bixbyite In2O3 (Ia-3), Be on In's site, C2-symmetric In site, charge +3, Be relaxed off the site / DFT-r2SCAN / on-site force constant of Be (softest direction): 10.3 eV/Å² / on-site force constant of Be (intermediate direction): 14.4 eV/Å² / on-site force constant of Be (stiffest direction): 18.0 eV/Å²